Calculated properties

Within r2SCAN, WReC2 (Imm2) is found to have a volume of 10.2 Å³ per atom.

Within r2SCAN, the Nb-V-In compound NbV2In (Fm-3m) is found to have a net moment of 0.00 μB per atom.

Within r2SCAN+U, Fe6InRh5O18 (iron indium rhodium oxide) (P3) is found to have a largest atomic moment of 3.91 μB, a magnetisation of 0.00 T and a lead of parallel spins over the best other order of -127 meV per magnetic atom.

MgVSi2O6 (C2/c) was studied in r2SCAN+U, where its shear modulus equals 86 GPa and its Young's modulus equals 215 GPa.

CuNi2PtO5 (P21/m) was studied in r2SCAN+U, where its density equals 7.95 g/cm³ and its energy above competing phases equals 136 meV/atom.

Within r2SCAN+rVV10, AgCuPtS2 (Cmc21) is found to have an energy of formation of -0.20 eV per atom.

CoRuS4 (cobalt ruthenium sulfide) (P2_1/c) was studied in r2SCAN, where its shear modulus equals 99 GPa and its Young's modulus equals 241 GPa.

Within PBEsol, MgBe2N2 (P-3m1) is found to have a net moment of 0.00 μB per atom.

Within r2SCAN+rVV10, CrZr2AsSe4 (C2/m) is found to have a volume of 22.8 Å³ per atom.

Within r2SCAN, the (110) surface of Fe4Co4C (I4/mmm) is found to have a surface energy of 2.16 J/m².

Co2MnO5(OH) (Pmn2_1) was studied in r2SCAN, where its energy of formation equals -1.41 eV per atom.

Within r2SCAN+rVV10, Cu3Cr2F17 (copper chromium fluoride) (C2/m) is found to have a density of 4.06 g/cm³, an energy above competing phases of 38 meV/atom and a cohesive energy of 3.73 eV/atom.

Within HSE06, Y2Mn2O3S2 (I-4m2) is found to have a calculated band gap of 3.70 eV.

Within r2SCAN, Lu4Y8Fe4GaPb (Immm) is found to have a density of 7.00 g/cm³, a cohesive energy of 4.32 eV/atom and a states at Fermi level of 0.631 per eV per atom.

CsFeO2 (cesium iron oxide) (I-42d) was studied in HSE06, where its energy of formation equals -1.74 eV per atom.

Within r2SCAN, a (01-13) slab of Nb2V4O9 (niobium vanadium oxide) (P3c1) (remark: may be polar) is found to have a surface energy of 1.47 J/m².